compound; observed; functional; remark; result
monolayer HfS2 contacted by Pd(110); -; r2SCAN+rVV10 with HSE06 band edges; this method failed a lab check: a barrier's change between two contacts, against spectra; "ΦBn 0.585 eV; ΦBp 1.47 eV"
TaC(100) [Fm-3m] on Rb2O(111) [Fm-3m], fit 3; -; r2SCAN+rVV10 with HSE06 band edges; this method failed a lab check: a barrier's change between two metals on one substrate; "ΦBn 2.01 eV; ΦBp 0.735 eV"
monolayer phosphorene contacted by Nb(110); -; r2SCAN+rVV10 with HSE06 band edges; "the sheet didn't stay whole; this method failed a lab check: a barrier's change between two contacts, against spectra"; "ΦBn 0.336 eV; ΦBp 1.18 eV"
Pb(100) [Fm-3m] on ZnS(100) [F-43m]; -; r2SCAN+rVV10 with HSE06 band edges; this method failed a lab check: a barrier's change between two metals on one substrate; "ΦBn 1.72 eV; ΦBp 1.69 eV"
TaGe2 on Ge(001); -; r2SCAN with HSE06 band edges; -; "ΦBn 0.614 eV; ΦBp 0.0384 eV"
Si(001) with a WSi2 overlayer; WSi2 on Si: Schottky barrier for electrons 0.67 eV (n-type Si), Schottky barrier for holes 0.43 eV (p-type Si); r2SCAN with HSE06 band edges; this method failed a lab check: a barrier's change on adding atoms; "ΦBn 0.612 eV; ΦBp 0.507 eV"
Cr3C2(001) [Pnma] on La2TiO5(100) [Pnma]; -; r2SCAN+rVV10 with HSE06 band edges; this method failed a lab check: a barrier's change between two metals on one substrate; "ΦBn 1.23 eV; ΦBp 3.87 eV"
Cmcm Fe3Al2Si4(010) on Pnma LaYO3(001); -; r2SCAN+rVV10 with HSE06 band edges; this method failed a lab check: a barrier's change between two metals on one substrate; "ΦBn 2.14 eV; ΦBp 4.22 eV"
P-6m2 MoP(0001) on P-6m2 InSe(0001); -; r2SCAN+rVV10 with HSE06 band edges; this method failed a lab check: a barrier's change between two metals on one substrate; "ΦBn 0.649 eV; ΦBp 0.453 eV"
CdS(10-10) with an Au overlayer; Au on CdS: Schottky barrier for electrons 0.8 eV (n-type, vacuum-cleaved surface, capacitance-voltage); r2SCAN with HSE06 band edges; "this method failed a lab check: a barrier's change between two contacts on one III–V crystal; this method failed a lab check: a barrier's change between two nitrides or other such compounds on Si or Ge"; "ΦBn 0.582 eV; ΦBp 1.58 eV"
Cu(111) [Fm-3m] on Mg3NF3(100) [Pm-3m]; -; r2SCAN+rVV10 with HSE06 band edges; this method failed a lab check: a barrier's change between two metals on one substrate; "ΦBn 2.47 eV; ΦBp 3.01 eV"
NbN(100) [Fm-3m] on SnO(001) [P4/nmm]; -; r2SCAN+rVV10 with HSE06 band edges; this method failed a lab check: a barrier's change between two metals on one substrate; "ΦBn -0.267 eV; ΦBp 0.510 eV"
monolayer phosphorene contacted by ZrTe2; -; r2SCAN+rVV10 with HSE06 band edges; this method failed a lab check: a barrier's change between two contacts, against spectra; "ΦBn 1.08 eV; ΦBp 0.433 eV"
LaSi on GaP(110); -; r2SCAN with HSE06 band edges; "this method failed a lab check: a barrier's change between two contacts on one III–V crystal; this method failed a lab check: a barrier's change between two nitrides or other such compounds on Si or Ge"; "ΦBn 1.26 eV; ΦBp 0.972 eV"
Fm-3m Pt(111) on R-3 MgTiO3(0001); -; r2SCAN+rVV10 with HSE06 band edges; this method failed a lab check: a barrier's change between two metals on one substrate; "ΦBn 2.10 eV; ΦBp 3.16 eV"
Al(111) [Fm-3m] on WS2(0001) [P63/mmc]; -; r2SCAN+rVV10 with HSE06 band edges; this method failed a lab check: a barrier's change between two metals on one substrate; "ΦBn 0.518 eV; ΦBp 0.986 eV"
W2C(010) [Pbcn] on BaSi2O5(100) [Pnma]; -; r2SCAN+rVV10 with HSE06 band edges; this method failed a lab check: a barrier's change between two metals on one substrate; "ΦBn 1.75 eV; ΦBp 4.93 eV"
P63/mmc Ru(0001) on Pbcn AlTaO4(010); -; r2SCAN+rVV10 with HSE06 band edges; this method failed a lab check: a barrier's change between two metals on one substrate; "ΦBn 1.13 eV; ΦBp 3.85 eV"
TeO2(101) (paratellurite type)–Cu(001) interface; -; r2SCAN+rVV10 with HSE06 band edges; -; ΦBn 1.57 eV
Ni3Ge(100) [Pm-3m] on Bi2GeO5(100) [Cmc21]; -; r2SCAN+rVV10 with HSE06 band edges; this method failed a lab check: a barrier's change between two metals on one substrate; "ΦBn 0.586 eV; ΦBp 2.95 eV"
Li on GaSb(001); -; r2SCAN with HSE06 band edges; "this method failed a lab check: a barrier's change between two contacts on one III–V crystal; this method failed a lab check: a barrier's change between two nitrides or other such compounds on Si or Ge"; "ΦBn 0.338 eV; ΦBp 0.199 eV"
NdTe(100) [Fm-3m] on La2Si2O7(001) [P21/c]; -; r2SCAN+rVV10 with HSE06 band edges; "this method failed a lab check: a barrier's change between two metals on one substrate; 4f levels left out"; "ΦBn 1.45 eV; ΦBp 5.50 eV"
TiN(100) [Fm-3m] on XeF2(101) [I4/mmm]; -; r2SCAN+rVV10 with HSE06 band edges; this method failed a lab check: a barrier's change between two metals on one substrate; "ΦBn 0.533 eV; ΦBp 3.35 eV"
ZrSi(010) [Cmcm] on CuGaO2(01-12) [R-3m]; -; r2SCAN+rVV10 with HSE06 band edges; this method failed a lab check: a barrier's change between two metals on one substrate; "ΦBn 0.992 eV; ΦBp 1.45 eV"